C2O6PuTl (space group C2/c, monoclinic)
functional: r²SCAN+U
plutonium 5f occupation number per atom: 5.2
occupied Pu 5f band centre relative to the VBM: -0.84 eV
carbon 2p occupation number per atom: 1.4
occupied C 2p band centre relative to the VBM: -8.11 eV
oxygen 2p occupation number per atom: 4.7
occupied O 2p band centre relative to the VBM: -5.24 eV

Ta3GaSi (space group Cmmm)
functional: r2SCAN
mean interband ε″ (800–2500 nm): 38